DFT results

We ran Boltzmann equation in r2SCAN, with Al's mass set to 90 on CrB-type HfAl (Cmcm) (temperature: 300, mass of: Al, mass: 90.0) and found that its average phonon linewidth-to-frequency ratio at 300 K from the r2SCAN Boltzmann transport equation with the mass of one element modified is 0.70 %, its off-diagonal share of the phonon thermal conductivity at 300 K from r2SCAN Boltzmann transport with one atomic species assigned a different mass is 1.00 %, its r2SCAN BTE 4ph share of heat-carrying phonon scattering at T = 300 K with mass substitution on one element is 6.0 % and its phonon mean free path at 50% cumulative lattice thermal conductivity at 300 K (BTE, r2SCAN, one element's mass changed) is 26.2 nm.